RPBE predicts that P at a vacancy trap site in cobalt (Fm-3m, No. 225) (FM state, P 12-fold coordinated to Co) has a P LVM energy (lowest of 3 modes, fixed host) of 20 meV, a ħω_2 of P in the frozen host (ω_1 ≤ ω_2 ≤ ω_3) of 20 meV and a highest P vibrational frequency ħω in the rigid-lattice approximation of 20 meV.
r2SCAN meta-GGA predicts that P trapped at a vacancy of Co in CoSi (P213) (P next to 6 Co and 4 Si, one Si atom moved from its own site to a site of Co) has a P LVM energy (lowest of 3 modes, fixed host) of 41 meV, a ħω_2 of P in the frozen host (ω_1 ≤ ω_2 ≤ ω_3) of 41 meV and a highest P vibrational frequency ħω in the rigid-lattice approximation of 48 meV.
r2SCAN meta-GGA gives phosphorus diffusing interstitially in tungsten (Pm-3n, No. 223) (at the highest-energy saddle point for 3D diffusion, P coordinated by 5 W) a lower local-mode energy ħω_⊥ of phosphorus transverse to the path (frozen host) of 43 meV and a higher vibrational energy ħω of P perpendicular to the migration path (host atoms fixed) of 80 meV.
r2SCAN meta-GGA gives P bound to the Rh vacancy in rhodium aluminide (Pm-3m, No. 221) (P with 8 Al and 6 Rh neighbors) a P LVM energy (lowest of 3 modes, fixed host) of 24 meV, a ħω_2 of P in the frozen host (ω_1 ≤ ω_2 ≤ ω_3) of 24 meV and a highest P vibrational frequency ħω in the rigid-lattice approximation of 24 meV.